r²SCAN gives tetragonal Mn1 N2 Sb4 Th3 (#99) an E_f of -1.16 eV atom⁻¹.
r²SCAN predicts that orthorhombic Mg1 S4 Y2 (#36) has an E_f of -2.18 eV atom⁻¹.
r2SCAN+rVV10 predicts that ZrPCl (Pmmn) has an E_f of -1.53 eV atom⁻¹.
r2SCAN+rVV10 predicts that orthorhombic Ba2 Sn1 Te3 (#44) has an E_f of -1.45 eV atom⁻¹.